{"formula": "intermetallic VCo₃Al₂", "sg": "#123", "case": "+2.4% [001] uniaxial strain, lateral dimensions fixed", "xc": "DFT (LDA)", "net magnetic moment μ [μB/atom]": 0.2}
{"formula": "SrSb3", "sg": "C2/m", "xc": "DFT-r2SCAN", "a-axis lattice constant [Å]": 13.07, "lattice constant b [Å]": 8.755, "lattice parameter c [Å]": 5.186, "crystallographic density Dx [g/cm3]": 5.496, "average nearest-neighbour interatomic distance [Å]": 2.976, "angle β between the conventional lattice vectors a and c [°]": 112.7}
{"formula": "intermetallic Mn₇Pd", "sg": "#229", "xc": "PET-OMat-S (machine-learned potential)", "C11 [GPa]": 98.29, "C12 [GPa]": 134.9, "C44 [GPa]": 92.68}
{"formula": "MgScHf₂N (magnesium scandium hafnium nitride)", "sg": "#123", "xc": "DFT-PBEsol", "C33 [GPa]": 213.2, "C44 [GPa]": 83.76, "Drude plasma energy ħω_p averaged over directions [eV]": 4.005, "Drude plasma frequency for light polarized in the basal plane [eV]": 3.914, "intraband plasma frequency ωp (E ∥ c) [eV]": 4.181, "bulk resistivity × MFP, directional mean [10⁻¹⁶ Ω m²]": 14.95}
{"formula": "InAlTe₃ (indium aluminum telluride)", "sg": "#11", "case": "+3.6% shear deformation between [010] and [001]", "xc": "mBEEF", "calculated band gap [eV]": 0.8}
{"formula": "Ga₄AlBN₆", "sg": "#146", "case": "+2% uniaxial strain parallel to [0001]", "xc": "DFT-r2SCAN", "low-frequency dielectric constant": 10}
{"formula": "LiTaRuGe (lithium tantalum ruthenium germanide)", "sg": "#216", "case": "with the lattice vectors of LiTaRuSn", "xc": "DD-r2SCANH", "calculated min. direct gap [eV]": 1.892}
{"formula": "K₂NaLiSSe", "sg": "#25", "case": "biaxially strained by +1% in the (100) plane", "xc": "DFT-PBEsol", "lowest zone-center optical phonon frequency (negative if imaginary) [1/cm]": 73.02, "mean high-frequency relative permittivity": 3.829, "polarization-averaged long-wavelength refractive index": 1.957}
{"formula": "BaZrN₂ (barium zirconium nitride)", "sg": "#129", "xc": "PET-OMat-S (machine-learned potential)", "atomic volume [Å³ per atom]": 19}
{"formula": "La₄Ga₂N (lanthanum gallium nitride)", "sg": "#139", "xc": "PET-MAD-S 1.6 (machine-learned potential)", "lowest zone-center optical phonon frequency (negative if imaginary) [1/cm]": 37.37}
{"formula": "Pb₃ZnSTe₃", "sg": "#160", "xc": "DFT-HSE06", "remark": "without LO-TO splitting", "highest optical phonon frequency at Γ [1/cm]": 302}
{"formula": "BSi2P", "sg": "I-42d", "case": "at 2 GPa", "xc": "DFT-HSE06", "calculated min. direct gap [eV]": 0.905}
{"formula": "LiGaF₄ (lithium gallium fluoride)", "sg": "#65", "xc": "TASK", "calculated min. direct gap [eV]": 8.392}
{"formula": "intermetallic NiCu₂In₄", "sg": "#166", "case": "biaxially strained by +1% in the (0001) plane", "xc": "PET-MAD-S 1.6 (machine-learned potential)", "ΔE vs. the undeformed cell [meV atom⁻¹]": 1.097, "mean in-plane stress σ∥ (positive = tensile) [GPa]": 0.903}
{"formula": "SnGeSi₄", "sg": "#119", "case": "+3.6% shear deformation between [110] and [001]", "xc": "DFT-PBEsol", "ΔE vs. the undeformed cell [meV atom⁻¹]": 5.500, "τ [GPa]": 2.168}
{"formula": "Ti2B", "sg": "R3m", "xc": "DFT-r2SCAN", "lowest zone-center optical phonon frequency (negative if imaginary) [1/cm]": 79.51}